Si(CN$_{2}$)$_{2}$ [No. 118]
functional: DFT (r2SCAN)
E$_{f}$: -0.22 eV/atom

Ag$_{2}$OsO$_{6}$ [No. 136]
functional: DFT (PBEsol)
E$_{f}$: -0.46 eV/atom

LaBiO$_{2}$Se [No. 141]
functional: DFT (r2SCAN)
E$_{f}$: -2.22 eV/atom

Tl$_{3}$TeO$_{3}$F$_{3}$ [No. 8]
functional: DFT (r2SCAN)
E$_{f}$: -1.52 eV/atom

RbRu$_{2}$O$_{6}$ [No. 227]
functional: DFT (r2SCAN)
E$_{f}$: -1.20 eV/atom

scheelite-type SrMoO$_{4}$
functional: r2SCAN+U
E$_{f}$: -2.68 eV/atom
observed: formation enthalpy -1544 kJ/mol

CaAgCl$_{3}$ [No. 161]
functional: r2SCAN+rVV10
E$_{f}$: -1.93 eV/atom

YOI [No. 129]
functional: DFT (r2SCAN)
E$_{f}$: -3.01 eV/atom

LiTlO$_{2}$ [No. 141]
functional: r2SCAN+rVV10
E$_{f}$: -1.29 eV/atom

CsZr6Te2 [I4/mmm]
functional: r2SCAN+rVV10
E$_{f}$: -0.54 eV/atom

NiCuSi [No. 194]
functional: DFT (r2SCAN)
E$_{f}$: -0.27 eV/atom

SrGe [No. 19]
functional: DFT (PBEsol)
E$_{f}$: -0.60 eV/atom

Sc$_{3}$Zr$_{6}$C$_{8}$ [No. 1]
functional: DFT (LDA)
E$_{f}$: -0.78 eV/atom

Zr5ZnSb3 [P63/mcm]
functional: DFT (r2SCAN)
E$_{f}$: -0.81 eV/atom

RbSc$_{7}$Ta$_{2}$B$_{16}$O$_{2}$ [No. 10]
functional: r2SCAN+rVV10
E$_{f}$: -1.22 eV/atom

HgSn9Se18 [R3m]
functional: r2SCAN+rVV10
E$_{f}$: -0.38 eV/atom